First-principles data

Mo-Ru-Ni compound MoRu2Ni (P-6m2, #187), external pressure of 1.5 GPa
functional: SevenNet-l3i5 (machine-learned potential)
volume: 13.6 Å³ per atom

MgCuO2 (magnesium copper oxide) (Cmme, #67)
functional: HSE12s
volume: 9.3 Å³ per atom

TaNbC2 (Pmmn)
functional: PBEsol
volume: 11.0 Å³ per atom

PbSi3CGe3 (Amm2, #38), +0.75% equibiaxial strain in (010)
functional: HSE12s
volume: 19.2 Å³ per atom